Calculated properties

At the derived from AMSET without the carriers' screening of phonons (r2SCAN's bands fitted to HSE06's, with spin-orbit coupling), and from the phonons' Boltzmann equation (r2SCAN+rVV10) level, wurtzite cadmium selenide (space group P63mc) shows a peak figure of merit with electrons at 600 K for the lattice scaled from 300 K of 0.11. At the derived from AMSET without the carriers' screening of phonons (r2SCAN's bands fitted to HSE06's, with spin-orbit coupling), and from the phonons' Boltzmann equation (r2SCAN) level, tetragonal BeCdSi2As4 (space group I-4) shows a peak figure of merit with electrons at 600 K for the lattice scaled from 300 K of 0.412. At the derived from AMSET without the carriers' screening of phonons (r2SCAN's bands fitted to HSE06's, with spin-orbit coupling), and from the phonons' Boltzmann equation (r2SCAN) level, CdZn4Te5 (space group I-4) (temperature: 300) shows a peak figure of merit with electrons at 600 K for the lattice scaled from 300 K of 0.080. At the derived from AMSET without the carriers' screening of phonons (r2SCAN's bands fitted to HSE06's, with spin-orbit coupling), and from the phonons' Boltzmann equation (r2SCAN) level, orthorhombic Cu2ZnGeSe2S2 (space group Pmn21) shows a peak figure of merit with electrons at 600 K for the lattice scaled from 300 K of 0.136. According to derived from AMSET without the carriers' screening of phonons (r2SCAN's bands fitted to HSE06's, with spin-orbit coupling), and from the phonons' Boltzmann equation (r2SCAN), Cu2S (space group P43212) has a peak figure of merit with electrons at 600 K for the lattice scaled from 300 K of 0.741. At the derived from AMSET without the carriers' screening of phonons (r2SCAN's bands fitted to HSE06's, with spin-orbit coupling), and from the phonons' Boltzmann equation (r2SCAN+rVV10) level, monoclinic RuAsTe (space group P21/c) shows a peak figure of merit with electrons at 600 K for the lattice scaled from 300 K of 0.154. According to derived from AMSET without the carriers' screening of phonons (r2SCAN's bands fitted to HSE06's, with spin-orbit coupling), and from the phonons' Boltzmann equation (r2SCAN), monoclinic FeAsTe (space group P21/c) has a peak figure of merit with electrons at 600 K for the lattice scaled from 300 K of 0.453. At the derived from AMSET without the carriers' screening of phonons (r2SCAN's bands fitted to HSE06's, with spin-orbit coupling), and from the phonons' Boltzmann equation (r2SCAN+rVV10) level, tetragonal ordered MgTe0.8S0.2 (space group I-4m2) shows a peak figure of merit with electrons at 600 K for the lattice scaled from 300 K of 0.041. According to derived from AMSET without the carriers' screening of phonons (r2SCAN's bands fitted to HSE06's, with spin-orbit coupling), and from the phonons' Boltzmann equation (r2SCAN), tetragonal AgZn2InS4 (space group I-42m) has a peak figure of merit with electrons at 600 K for the lattice scaled from 300 K of 0.1372. At the derived from AMSET without the carriers' screening of phonons (r2SCAN's bands fitted to HSE06's, with spin-orbit coupling), and from the phonons' Boltzmann equation (r2SCAN+rVV10) level, tetragonal Ga2TeS2 (space group I41md) shows a peak figure of merit with electrons at 600 K for the lattice scaled from 300 K of 0.421. At the derived from AMSET without the carriers' screening of phonons (r2SCAN's bands fitted to HSE06's, with spin-orbit coupling), and from the phonons' Boltzmann equation (r2SCAN+rVV10) level, orthorhombic Rb2CuTaTe4 (space group Fddd) shows a peak figure of merit with electrons at 600 K for the lattice scaled from 300 K of 0.438. According to derived from AMSET without the carriers' screening of phonons (r2SCAN's bands fitted to HSE06's, with spin-orbit coupling), and from the phonons' Boltzmann equation (r2SCAN+rVV10), tetragonal ordered Mg0.75Zn0.25Te (space group I-42m) (temperature: 300) has a peak figure of merit with electrons at 600 K for the lattice scaled from 300 K of 0.0466. At the derived from AMSET without the carriers' screening of phonons (r2SCAN's bands fitted to HSE06's, with spin-orbit coupling), and from the phonons' Boltzmann equation (r2SCAN+rVV10) level, orthorhombic bismuth oxysulfide (Bi2O2S) (space group Pnnm) shows a peak figure of merit with electrons at 600 K for the lattice scaled from 300 K of 0.145. At the derived from AMSET without the carriers' screening of phonons (r2SCAN's bands fitted to HSE06's, with spin-orbit coupling), and from the phonons' Boltzmann equation (r2SCAN+rVV10) level, orthorhombic ordered Mg0.5Hg0.5Se (space group Pmn21) shows a peak figure of merit with electrons at 600 K for the lattice scaled from 300 K of 0.35. At the derived from AMSET without the carriers' screening of phonons (r2SCAN's bands fitted to HSE06's, with spin-orbit coupling), and from the phonons' Boltzmann equation (r2SCAN) level, tetragonal ordered CdTe0.2S0.8 (space group I-4) (temperature: 300) shows a peak figure of merit with electrons at 600 K for the lattice scaled from 300 K of 0.081. According to derived from AMSET without the carriers' screening of phonons (r2SCAN's bands fitted to HSE06's, with spin-orbit coupling), and from the phonons' Boltzmann equation (r2SCAN+rVV10), cubic ZnBe3Te4 (space group P-43m) has a peak figure of merit with electrons at 600 K for the lattice scaled from 300 K of 0.158.